Calculated properties

Formula & Symmetry & System & Theory & Density of states within about 0.4 eV of the Fermi level [states/eV per atom] \\
\hline
Zr2GaC & R3m & Li substituting for Ga, 1 in 7 & vdW-DF2 & 0.521 \\